Calculated properties

Formula & Case & Theory & Pt-F distance (bond that the reaction breaks) [Å] & Pt-F Mayer bond order (bond that the reaction breaks) & Ti-Cl distance (bond that the reaction breaks) [Å] & Ti-Cl Mayer bond order (bond that the reaction breaks) & Pt-Cl distance (bond that the reaction forms) [Å] & Pt-Cl Mayer bond order (bond that the reaction forms) \\
\hline
initial complex of PtF₆ with TiCl₄ on the gas-phase ligand-exchange pathway to PtClF₅ + TiCl₃F & triplet state & ωB97X-D3(BJ) & 2.03 & 0.37 & 2.42 & 0.65 & 3.90 & 0.00 \\